compound  space group  system  theory  remark  formation energy [eV/atom]  observed
In$_{4}$Sb$_{3}$As  P-43m  -  PET-OMAD-S (machine-learned potential)  -  -0.09  -
Sb$_{8}$Te$_{5}$S$_{7}$  Pm  -  PBE+D3(BJ)  -  -0.23  -
Cu$_{2}$InGaW$_{4}$O$_{16}$  C2  -  PBEsol  -  -1.86  -
Cs$_{3}$RbSe$_{6}$  Cm  -  PBE  -  -0.83  -
BiSb$_{3}$Se$_{4}$Te$_{2}$  Pm  -  r2SCAN  doubtful: it includes the strain energy of another functional's geometry  -0.22  -
In$_{2}$GaSc$_{2}$AlN$_{6}$  Cm  -  PBE  -  -0.80  -
CrSn$_{2}$  P6$_{4}$22  -  PBEsol  -  0.33  -
AgCu$_{3}$O$_{2}$  Cmce  -  MACE-MPA-0 (machine-learned potential)  -  -0.43  -
Ta5NbCN2  P1  -  PBEsol  doubtful: it includes the strain energy of another functional's geometry  -0.94  -
WRuN  P4/nmm  -  PBE+rVV10L  doubtful: it includes the strain energy of another functional's geometry  -0.09  -
Ge$_{2}$Sb$_{2}$Se$_{5}$  P-3m1  two-dimensional structure, 1-layer  r²SCAN+rVV10  -  -0.20  -
YSc$_{2}$In$_{2}$N$_{5}$  I4mm  -  MACE-MPA-0 (machine-learned potential)  -  -0.97  -
baddeleyite TiO$_{2}$  -  -  MACE-MPA-0 (machine-learned potential)  -  -3.13  TiO2 (rutile, P42/mnm): formation enthalpy = -944 kJ/mol (298 K)
Ti3SnSi4S16  I-4m2  -  PBE+D3(BJ)  -  -0.79  -
MoReS$_{4}$  Cm  -  PW91  doubtful: it includes the strain energy of another functional's geometry  -0.59  -
Ta$_{3}$NbO$_{10}$  Pm  -  r2SCAN  -  -2.93  -
GaAl$_{4}$P$_{2}$Sb$_{3}$  R3m  -  PBE+D3  doubtful: it includes the strain energy of another functional's geometry  -0.27  -
TaNb$_{2}$Al$_{9}$  Immm  -  LDA  doubtful: it includes the strain energy of another functional's geometry  -0.41  -
Ta$_{2}$NbCo$_{3}$Ge$_{2}$Si  Amm2  -  PBEsol  -  -0.52  -
LiSbO$_{3}$  R-3  -  PBE+D3(BJ)  doubtful: it includes the strain energy of another functional's geometry  -1.74  -
ordered Sb2Se0.5S0.5Te2  -  2D sheet  rSCAN  doubtful: it includes the strain energy of another functional's geometry  -0.12  -
TiOBr  Pmmn  two-dimensional structure, 1-layer  MACE-MPA-0 (machine-learned potential)  doubtful: it includes the strain energy of another functional's geometry  -2.29  -
ZrWN2  P-6  -  PET-OMat-S (machine-learned potential)  -  -1.06  -
LiPt  P-6m2  -  PBE  -  -0.62  -
Mn$_{3}$Fe$_{4}$  R-3m  -  PBEsol  -  0.07  -
Hf2Ag  I4/mmm  -  PBEsol  -  -0.14  -
Ga2AlAsSb2  P3m1  -  SCAN  doubtful: it includes the strain energy of another functional's geometry  -0.22  -
Ge3C2  Cm  -  PET-OMat-S (machine-learned potential)  -  0.59  -
VReB4  P-6m2  -  PBEsol  -  -0.41  -
WMoSTeSe$_{2}$  Pm  -  PBE+D3(BJ)  -  -0.57  -
zinc-blende ZnS  F-43m  -  RPBE  doubtful: it includes the strain energy of another functional's geometry  -0.74  formation enthalpy = -206 kJ/mol (zincblende, 298.15 K)
Ca$_{2}$ZrRuO$_{6}$  I4/m  -  PBEsol  -  -2.59  -